Computed values

At the HSE level, Mn on Si's site in 3C-SiC (F-43m) (3C polytype, charge -1, spin 2, about Cs symmetry, nucleus: Si with 4 C at 1.86 to 1.90 Å, 3.07 Å from the atom with the most spin, mean of 4 alike, the higher in isotropic coupling's size of 2 such) (remark: the isotropic part lacks core polarization) shows a ²⁹Si Fermi contact term of -8.20 MHz and a ²⁹Si dipolar hyperfine coupling T (A∥ = a_iso + 2T) of -0.60 MHz.